formula; symmetry; system; functional; enthalpy of formation [eV per atom]; experimental value
ordered PbHf0.2Ti0.8O3; Cm, no. 8; -; DFT-r2SCAN; -2.58; -
CsGaSe2-mC16; C2/c; -; r2SCAN+rVV10; -1.16; -
V5Mn6Ga; Immm, no. 71; spin-restricted; DFT-r2SCAN; -0.09; -
Ag2HgGeSe2S2; C2; -; r2SCAN+rVV10; -0.25; -
Be31FeO32; Fmm2, no. 42; -; r2SCAN0; -2.96; -
rock-salt HfN; Fm-3m; no spin; r2SCAN+rVV10; -1.97; HfN (Fm-3m): formation enthalpy -369.2 kJ/mol, or -1.9132 eV/atom (298.15 K)
La3AsN2; Pmmn, no. 59; -; DFT-r2SCAN; -1.58; -
Pt2HfGe; Cmcm, no. 63; -; DFT-r2SCAN; -0.90; -
Tl3LaO6; P21/m, no. 11; -; DFT-r2SCAN; -1.49; -
Hf5AlPb2; I4/mcm, no. 140; -; DFT-r2SCAN; -0.26; -
Zr5NiSn3; P63/mcm, no. 193; -; DFT-r2SCAN; -0.61; -
CuAl2-type FeGe2; -; -; DFT-r2SCAN; 0.10; -
Ca2NdNbO6; Pc; -; DFT-HSE06; -3.16; -
Lu12Y11MoO26(O2)11; Cm; -; HSEsol; -3.08; -
BaPd5As3; Cmcm, no. 63; -; DFT-r2SCAN; -0.68; -
LiCuAl2S4; I-4; -; DFT-r2SCAN; -1.22; -